First-principles data

HSE06 run on CuAl₃P₂S₂ (Pmn2₁, No. 31) finished: calculated smallest direct band-gap energy Eg,dir = 2.16 eV
r2SCAN run on KFeSeS (C2, No. 5) finished: highest hole effective mass in any crystal direction = 5.191 m_0, separation ΔE between the top valence band and the next lower band at the hole band edge = 0.29 eV
r2SCAN run on CsLi₂Re₃O₁₂ (R-3c, No. 167) finished: crystallographic density Dx = 4.55 g/cm³, energy relative to competing phases = 30 meV atom⁻¹, cohesive energy of the solid = 5.35 eV/atom
PBEsol run on Ni₃CdSnS₂ (R-3m, No. 166) finished: average volume per atom = 15.5 Å³ per atom
r²SCAN+rVV10, for the best-conducting or the mean polarisation run on RaAc2Te3S3 (Pmmn) finished: lowest plasmon energy (best-conducting or mean polarization) = 2.63 eV
r2SCAN run on CaZn2Ge2 (I4/mmm) finished: solar absorptance αs (flat surface) = 48 %, plasmonic FOM (−Re ε/Im ε) at 633 nm = 0.00, reflectance R at λ = 633 nm = 52 %, visible light transmittance of a film 10 nm thick = 17 %, reflectivity difference ΔR between polarisations at λ = 633 nm = 17 points, principal plasma energy ratio ħω_p,mid/ħω_p,max = 1
r²SCAN+rVV10 run on Sc2AsCl2 (P-3m1) finished: net magnetization = 0.00 μ_B/atom
r²SCAN+rVV10 run on potassium bismuth sulfide (KBiS₂) (P4₁22, No. 91) finished: crystallographic density Dx = 4.51 g/cm³, cohesive energy of the solid = 3.30 eV/atom
r2SCAN run on ScNbRhH₂ (P4/nmm, No. 129) finished: calculated band gap = 0.00 eV
an independent-particle absorption spectrum (r²SCAN+rVV10, shifted to HSE06's gap) run on Hg3ZrSe2Cl6 (P21/c) finished: double refraction for 589 nm light = 0.129, real part of the complex refractive index at 589 nm = 2.30, calculated optical absorption edge minus bandgap = 0.24 eV
PBEsol, with the gap widened to HSE06's run on BeICl (Cmmm, No. 65), carriers: holes finished: high-frequency dielectric constant with the band gap corrected to the HSE06 value = 3.2, static dielectric constant with the band gap corrected to the HSE06 value = 4.2
r²SCAN+rVV10 run on Rb2Mo3As3 (P-6m2) finished: average volume per atom = 25.9 Å³ per atom
r²SCAN+rVV10 run on SrTa₂Cl₁₂ (I-42d, No. 122), nonmagnetic calculation finished: bulk elastic modulus = 8 GPa
PBEsol run on Na2Sr2Tl (I4/mmm), wavelength: 633, thickness: 10 finished: minimum plasma energy over polarizations = 3.94 eV, principal plasma energy ratio ħω_p,mid/ħω_p,max = 1, reflectance R at λ = 633 nm = 71 %, plasmonic FOM (−Re ε/Im ε) at 633 nm = 1.50, CIELAB lightness = 84, CIELAB a* = 3
r2SCAN run on RbHSeO₃ (P1, No. 1) finished: calculated smallest direct band-gap energy Eg,dir = 4.47 eV
DD-RSH-CAM with spin-orbit coupling run on TaSbO₄ (C2/c, No. 15) finished: calculated Eg^dir − Eg (DD-RSH-CAM) = 0.07 eV